crystal	symmetry	case	functional	remark	surface energy [J/m2]
RbKS	#62	(010) facet, 9.9-Å-thick slab	r2SCAN+D4+SOC	doubtful: it includes the strain energy of another functional's geometry	0.35
Ba₂OHI	#12	(100) facet, 12.2-Å-thick slab	HISS	doubtful: it includes the strain energy of another functional's geometry	0.32
UPtIn	P-62m	(10-10) surface, 18.9 Å film	PET-OMat-S (machine-learned potential)	-	1.20
Ga₂V₂O₇	#12	(110) facet, 4.9-Å-thick slab	r2SCAN+rVV10	-	1.09
BaRhPtIn₂	#129	(100) facet, 4.6-Å-thick slab	r²SCAN	-	0.81
VAlO3	P21/m	(100) surface, 9.8 Å film	PET-OMat-S+D3(BJ) (machine-learned potential)	not the ground state	1.78
Rh7In3	C2/m	(110) surface, 7.7 Å film	vdW-DF-cx	doubtful: it includes the strain energy of another functional's geometry	2.23
L12 Pt₃Ag	-	(311) facet, 3.6-Å-thick slab	SOGGA	doubtful: it includes the strain energy of another functional's geometry	2.07
CrB-type YSi	Cmcm	(001) surface, 17.1 Å film	PBEsol	-	1.38
AgGaO2	Pna21	(100) surface, 10.9 Å film	SCAN+rVV10	doubtful: it includes the strain energy of another functional's geometry	1.13
Ca₄BiTe₂Br	#139	(100) facet, 9.4-Å-thick slab	HSE06	-	0.33
Sc2S3	Fddd	(100) surface, 3.7 Å film	GAM	-	0.61
HfNi₂As₂	#164	(112̄0) facet, 7.9-Å-thick slab	LDA	doubtful: it includes the strain energy of another functional's geometry	1.55
Ta₃WRu₂	#74	(001) facet, 6.7-Å-thick slab	PET-OMAD-S (machine-learned potential)	-	3.01
BaIrNiZn	#160	(112̄0) facet, 4.3-Å-thick slab	BEEF-vdW	doubtful: it includes the strain energy of another functional's geometry	0.99
TaW₂B₄	#71	(100) facet, 7.7-Å-thick slab	r²SCAN	-	3.21
Nb₅S₂	#139	(110) facet, 11.8-Å-thick slab	HSE06	doubtful: it includes the strain energy of another functional's geometry	1.59
Hf₂TiN	#71	(010) facet, 10.2-Å-thick slab	HSE12s	doubtful: it includes the strain energy of another functional's geometry	2.07
CaCoNi₂Ga₄	#166	(112̄0) facet, 6.0-Å-thick slab	HSE12s	doubtful: it includes the strain energy of another functional's geometry	1.25
Sc₃Cu₃SiGe₂	#189	(101̄0) facet, 22.2-Å-thick slab	PBEsol	-	1.87
BaMnFeP₂	#119	(100) facet, 7.6-Å-thick slab	MACE-MPA-0 (machine-learned potential)	-	1.23
Eu₂PBr	#166	(101̄0) facet, 7.3-Å-thick slab	HSE06	doubtful: it includes the strain energy of another functional's geometry	0.72
Al₃B₂As₅	#119	(100) facet, 7.4-Å-thick slab	PET-MAD-S 1.6 (machine-learned potential)	-	0.85
Gd2Ge2O7	C2/m	(110) surface, 16.6 Å film	SCAN+rVV10	doubtful: it includes the strain energy of another functional's geometry	1.09
Y6AlSb2	P-62m	(10-10) surface, 7.1 Å film	PET-OMAD-S (machine-learned potential)	-	0.89
CoCu3	P-6m2	(11-20) surface, 6.2 Å film	HSE06	doubtful: it includes the strain energy of another functional's geometry	1.56
SrAg₂GeS₄	#23	(001) facet, 11.4-Å-thick slab	r2SCAN+SOC	doubtful: it includes the strain energy of another functional's geometry	0.40
TiTa₄W₅	#123	(110) facet, 6.8-Å-thick slab	r2SCAN+SOC	doubtful: it includes the strain energy of another functional's geometry	3.03
K₄BeP₂	#166	(112̄0) facet, 5.5-Å-thick slab	PBEsol	-	0.26
ordered SnS₀.₂Se₀.₈	#12	(100) facet, 6.0-Å-thick slab	PET-OMat-S (machine-learned potential)	-	0.28
HfPd2Au6	C2/m	(100) surface, 11.7 Å film	r²SCAN	-	1.07
La₃Pd₂Ag	#167	(112̄0) facet, 7.7-Å-thick slab	r²SCAN	doubtful: the cells may differ in a second way, such as a distortion that only some of them made, so their differences needn't come from the stated change	0.84